With r²SCAN+rVV10, we obtain for monoclinic Tl2CuHgCl6 (space group C2/m, No. 12) a heat of formation of -0.99 eV atom⁻¹.

Calculations on monoclinic Sc4GaTe2Se (space group P2/m, No. 10) with r2SCAN yield a heat of formation of -1.29 eV atom⁻¹.

Calculations on Ag3Se2 (space group P-421m) with r2SCAN yield a heat of formation of -0.07 eV atom⁻¹.

With r2SCAN, we obtain for monoclinic LiGaH3 (space group P2_1/c, No. 14) a heat of formation of -0.17 eV atom⁻¹.